We ran r2SCAN on CaIr4Si3 (P4/mmm, No. 123) and found that its absorptive part ε_2 of the interband dielectric function averaged from 800 to 2500 nm is 30.
When GaIr6Ru (P4/mmm, No. 123) is calculated with r2SCAN, the absorptive part ε_2 of the interband dielectric function averaged from 800 to 2500 nm is 75.
We ran r2SCAN on Ga2OSc4 (I4/mmm, No. 139) and found that its absorptive part ε_2 of the interband dielectric function averaged from 800 to 2500 nm is 32.
We ran r2SCAN on BPd6Y2 (R-3m, No. 166) and found that its absorptive part ε_2 of the interband dielectric function averaged from 800 to 2500 nm is 33.
We ran r2SCAN on Ga5Ti3 (Cmcm, No. 63) and found that its absorptive part ε_2 of the interband dielectric function averaged from 800 to 2500 nm is 36.
We ran r2SCAN on Ba2CaMg3Sn4 (P-4m2) and found that its absorptive part ε_2 of the interband dielectric function averaged from 800 to 2500 nm is 9.2.
We ran r2SCAN+rVV10 on Ca2AgSb2 (C2/m) and found that its absorptive part ε_2 of the interband dielectric function averaged from 800 to 2500 nm is 17.
When GaLa2Ni3Sn4 (P-4m2, No. 115) is calculated with r2SCAN, the absorptive part ε_2 of the interband dielectric function averaged from 800 to 2500 nm is 26.
When Fe3Ti5 (P4/mmm, No. 123) is calculated with r2SCAN, the absorptive part ε_2 of the interband dielectric function averaged from 800 to 2500 nm is 31.
We ran r2SCAN on As4Pd3ScSr2 (P-4m2, No. 115) and found that its absorptive part ε_2 of the interband dielectric function averaged from 800 to 2500 nm is 14.
We ran r2SCAN on MnAu7 (I4/mmm) and found that its absorptive part ε_2 of the interband dielectric function averaged from 800 to 2500 nm is 22.
When C2TiV3Zn2 (P3m1, No. 156) is calculated with r2SCAN, the absorptive part ε_2 of the interband dielectric function averaged from 800 to 2500 nm is 35.